formula	system	theory	remark	lower bound of log₁₀(rA/rB) with A = Cu(111) and B = fluorinated HfO2 at 250 °C	lower bound of log₁₀(rA/rB) with A = Cu(111) and B = fluorinated HfO2 at 350 °C	upper bound of lg(r(Cu(111))/r(F-terminated HfO2)) at T = 250 °C	upper bound of lg(r(Cu(111))/r(F-terminated HfO2)) at T = 350 °C
Cu(111) (bare) versus a-HfO2 with 6.7 F nm⁻²	initial uptake of (cyclopentadienyl)tris(dimethylamido)hafnium with no inhibitor, 10 Pa precursor partial pressure	transition-state theory on rev-vdW-DF2//r²SCAN+rVV10 (no better than guessing on published processes)	this method missed its lab check on sticking probabilities; first steps on ideal surfaces, not a film's selectivity; one patch of a glass that a learned potential made; the limits are for a further step that takes 1 s or no time; the slab has a lower form; this approach missed its lab check on selectivity; uptake on Cu(111) may be too high; uptake on fluorinated HfO2 may be too high	-2.5	-3.1	0.8	2.9